DFT results

Calculations on an In atom (with a share of the trapped electrons; neighbours O at 2.14, 2.18, 2.19 and 2.19 Å; nearest metal Ga at 2.64 Å; 2.55 Å from the defect) at an O vacancy holding one H (charge -1; as H on metal; the missing O was bonded to 1 In, 1 Ga and 2 Zn; nearest metals Zn at 1.7 Å, Ga at 2.0 Å, Zn at 2.3 Å, In at 2.5 Å and Zn at 3.2 Å) in amorphous InGaZnO4 of low density (4.75 g/cm³) with r²SCAN (remark: such values missed their lab check, which had only other elements; a learned potential made the glass; it may ionize in a larger cell; metals trap two of the electrons, and in HSE06 such forms are almost never as stable as charge +1) yield a ¹¹⁵In quadrupole coupling C_Q (eQV_zz/h) of -226 MHz and an asymmetry ηQ of the quadrupole coupling tensor of 0.53. With RPBE-D3//r2SCAN+rVV10, we obtain for tBuCOOH adsorbed on amorphous SiO2 with 4.1 OH per nm² (molecular adsorption, coverage 0.69 nm⁻²) (remark: the same calculation in r2SCAN+rVV10 missed its lab check; one small patch, and a learned potential made the glass; the surface is metastable, as it has a lower form) an adsorbate binding energy Eb (more negative = stronger binding) of -1.18 eV. Calculations on the reaction Ru(EtCp)2 → C14H17Ru* + H* (by C-H scission; Ru(EtCp)2 = bis(ethylcyclopentadienyl)ruthenium) at a full inhibitor layer of isopropanol (bound by iPrOH → C3H7O* + ½ H2; 3.8 per nm²) on pristine Ru(0001) (surface cell area 1.57 nm²) with r2SCAN+rVV10 (remark: an unconfirmed saddle; the inhibitors move aside, over an unknown barrier) yield a reacting C···H separation at the transition state of 1.53 angstrom, a reacting H···Ru separation at the transition state of 1.66 angstrom and a reacting C···Ru separation at the transition state of 2.45 angstrom. Calculations on a free-standing (010)-oriented film of polar orthorhombic HfO₂ (Pmn21, 6 cation layers thick) (Miller indices referred to a 3.4 × 5.1 × 3.8 Å cell, clean surface) with PBEsol on r2SCAN+rVV10 geometries (remark: not checked against measurements) yield a surface energy γ (mean of both faces) of 1.00 J/m2, a relative energy with the bulk monoclinic (P21/c) phase set to zero of 383.3 meV per cation, an E(parent bulk) − E(monoclinic P21/c bulk) of 115.1 meV per cation and an absolute difference in E_vac between the top and bottom surfaces of 0.00 eV.